Simulation summary

- α-AlF$_3$(01-12), five-coordinated site, reaction Al* + 3 F* + HI(g) → Al vacancy + AlF2I(g) + HF(g) at a top Al atom (originally bonded to 5 F), A = 1.92 nm² per surface cell: ωB97M-V//r2SCAN+rVV10 (remark: r2SCAN+rVV10 missed its lab check on which materials etch) overall reaction energy, normalised to the number of atoms removed 5.78 eV
- bare α-Al2O3(0001), reaction Al* + 3 HCl(g) + CO(g) → Al vacancy holding 3 H + AlCl3(CO)(g) at a top Al atom (originally bonded to 3 O), 1.37 nm² cell: RPBE//r2SCAN+rVV10 (remark: not checked against measurements) overall reaction energy, normalised to the number of atoms removed -1.64 eV
- (100) surface of HfF$_4$, reaction Hf* + 4 F* + SiH4(g) → Hf vacancy + HfHF3(g) + SiH3F(g) at a top Hf atom (originally bonded to 6 F), A = 1.52 nm² per surface cell: rev-vdW-DF2//r2SCAN+rVV10 (remark: r2SCAN+rVV10 missed its lab check on which materials etch) overall reaction energy, normalised to the number of atoms removed 3.67 eV
- HfF$_4$(100) plus one HfF$_4$ unit, reaction Hf* + 4 F* + 2 HCl(g) → HfF2Cl2(g) + 2 HF(g) at the added Hf atom (originally bonded to 6 F), A = 1.52 nm² per surface cell: RPBE//r2SCAN+rVV10 (remark: r2SCAN+rVV10 missed its lab check on which materials etch) overall reaction energy, normalised to the number of atoms removed 0.31 eV